Simulation summary

Q: What does GGA-PBEsol give for BaPbF6 (R-3)?
A: The shear modulus (Hill average) is 21.63 GPa, the Young's modulus (Hill average) is 54.45 GPa, the elastic constant C11 is 69.61 GPa, the elastic constant C12 is 20.93 GPa and the elastic constant C13 is 13.80 GPa.

Q: What does PET-OMat-S (machine-learned potential) give for ordered Mg0.4Zn0.6S0.2Se0.8 (#8)?
A: The shear modulus (Hill average) is 22.69 GPa, the Young's modulus (Hill average) is 59.58 GPa, the Poisson's ratio (Hill average) is 0.313, the longitudinal speed of sound in a polycrystal is 4.524 km/s, the transverse speed of sound in a polycrystal is 2.361 km/s and the elastic Debye temperature is 271.9 K.

Q: What does PET-OMat-S (machine-learned potential) give for KMgSbBr2Cl4 (#5)?
A: The shear modulus (Hill average) is 5.40 GPa, the Young's modulus (Hill average) is 14.37 GPa, the highest zone-centre vibration of the computed cell is 274.6 cm⁻¹, the energy of mixing from KMgSbCl6 and KMgSbBr6 in the P312 structure is -0.300 meV/atom, the Poisson's ratio (Hill average) is 0.331 and the longitudinal speed of sound in a polycrystal is 2.786 km/s.

Q: What does GGA-PBEsol give for SrTaNO2 (#26)?
A: The shear modulus (Hill average) is 97.08 GPa, the Young's modulus (Hill average) is 245.4 GPa, the Poisson's ratio (Hill average) is 0.264, the longitudinal speed of sound in a polycrystal is 6.166 km/s, the transverse speed of sound in a polycrystal is 3.492 km/s and the elastic Debye temperature is 490.1 K.

Task: estimate the HSE result for GaAl2NP2 (#44).
Answer: shear modulus (Hill average) 64.17 GPa, Young's modulus (Hill average) 161.3 GPa, Poisson's ratio (Hill average) 0.257, longitudinal speed of sound in a polycrystal 7.713 km/s, transverse speed of sound in a polycrystal 4.410 km/s and elastic Debye temperature 570.2 K

Task: estimate the GGA-PBEsol result for RbCa2Cl5 (#71).
Answer: shear modulus (Hill average) 13.56 GPa, Young's modulus (Hill average) 34.98 GPa, Poisson's ratio (Hill average) 0.290, longitudinal speed of sound in a polycrystal 4.118 km/s and transverse speed of sound in a polycrystal 2.239 km/s

Q: What does GGA-PBEsol give for CdSnPSb (#9)?
A: The shear modulus (Hill average) is 22.65 GPa, the Young's modulus (Hill average) is 59.25 GPa and the Poisson's ratio (Hill average) is 0.308.

Task: estimate the PET-OMat-S (machine-learned potential) result for U4Sb4BiAs3 (#121).
Answer: shear modulus (Hill average) 34.08 GPa, Young's modulus (Hill average) 89.00 GPa, highest zone-centre vibration of the computed cell 161.4 cm⁻¹, energy of mixing from USbBi and USbAs in the P4/nmm structure 16.92 meV/atom, Poisson's ratio (Hill average) 0.306 and longitudinal speed of sound in a polycrystal 3.450 km/s

Task: estimate the PET-OMAD-S (machine-learned potential) result for Ca5Au4In (P4/mmm).
Answer: shear modulus (Hill average) 23.91 GPa, Young's modulus (Hill average) 61.81 GPa, elastic constant C11 74.59 GPa, elastic constant C12 35.93 GPa, elastic constant C13 39.40 GPa and elastic constant C33 68.09 GPa

Q: What does PET-OMat-S (machine-learned potential) give for MgCrAlO4 (#74) (remark: doubtful: it relaxed to a cell whose proportions differ from the given one's by over 8%)?
A: The shear modulus (Hill average) is 71.48 GPa, the Young's modulus (Hill average) is 186.3 GPa, the highest zone-centre vibration of the computed cell is 727.9 cm⁻¹, the Poisson's ratio (Hill average) is 0.303, the longitudinal speed of sound in a polycrystal is 8.102 km/s and the transverse speed of sound in a polycrystal is 4.306 km/s.

Task: estimate the PET-OMAD-S (machine-learned potential) result for MgZnPbSnTe4 (P2/m).
Answer: shear modulus (Hill average) 20.84 GPa, Young's modulus (Hill average) 54.36 GPa, highest zone-centre vibration of the computed cell 192.6 cm⁻¹, Poisson's ratio (Hill average) 0.304, longitudinal speed of sound in a polycrystal 3.285 km/s and transverse speed of sound in a polycrystal 1.743 km/s

Task: estimate the PET-OMat-S (machine-learned potential) result for Fe5Rh3 (#229).
Answer: shear modulus (Hill average) 67.79 GPa, Young's modulus (Hill average) 181.6 GPa, elastic constant C11 231.5 GPa, elastic constant C12 166.5 GPa, elastic constant C44 110.4 GPa and Poisson's ratio (Hill average) 0.339

Q: What does EAM (force field) give for Pd5Cu7 (#12)?
A: The shear modulus (Hill average) is 34.78 GPa, the Young's modulus (Hill average) is 96.38 GPa and the Poisson's ratio (Hill average) is 0.386.

Task: estimate the SevenNet-0 (machine-learned potential) result for Fe5Pt5Pd2 (#12).
Answer: shear modulus (Hill average) 44.37 GPa, Young's modulus (Hill average) 121.0 GPa, Poisson's ratio (Hill average) 0.364, longitudinal speed of sound in a polycrystal 3.765 km/s, transverse speed of sound in a polycrystal 1.741 km/s and elastic Debye temperature 243.0 K

Q: What does PET-MAD-S 1.6 (machine-learned potential) give for HfZr3Mo2Si4 (Amm2)?
A: The shear modulus (Hill average) is 117.1 GPa, the Young's modulus (Hill average) is 282.5 GPa, the highest zone-centre vibration of the computed cell is 435.0 cm⁻¹, the energy of mixing from Hf2MoSi2 and Zr2MoSi2 in the P4/mbm structure is -1.303 meV/atom, the Poisson's ratio (Hill average) is 0.206 and the longitudinal speed of sound in a polycrystal is 6.529 km/s.

Q: What does MACE-MPA-0 (machine-learned potential) give for Nb2Mo3 (R-3m)?
A: The shear modulus (Hill average) is 89.86 GPa, the Young's modulus (Hill average) is 242.8 GPa, the elastic constant C11 is 387.0 GPa, the elastic constant C12 is 201.8 GPa, the elastic constant C13 is 229.4 GPa and the elastic constant C33 is 348.8 GPa.